Computed values

compound & space group & system & functional & remark & result \\
\hline
C & Fd-3m & Cd on C's site, charge -1, spin 1/2, about C3v symmetry, nucleus: C with 4 C at 1.52 to 1.55 Å, 2.29 Å from the atom with the most spin, mean of 3 alike & r2SCAN on HSE06 geometries & in a test radical the isotropic part was over 25% off the all-electron value & isotropic ¹³C hyperfine coupling constant 36.1 MHz; dipolar part of the ¹³C hyperfine interaction, (A∥ − A_iso)/2 4.54 MHz \\
4H-SiC & P63mc & Ge on Si's site next to vanadium (V, which isn't a vacancy) on Si's site, 4H polytype, charge 0, spin 1/2, on the hexagonal site of Si and the quasi-cubic site of Si, about Cs symmetry, nucleus: C with 2 Si at 1.86 Å, 1 Ge at 1.96 Å and 1 V at 1.98 Å, 1.98 Å from the atom with the most spin & PBEsol on HSE06 geometries & - & isotropic ¹³C hyperfine coupling constant -16.9 MHz; dipolar part of the ¹³C hyperfine interaction, (A∥ − A_iso)/2 -1.19 MHz; Voronoi spin population of the atom -0.001 electrons \\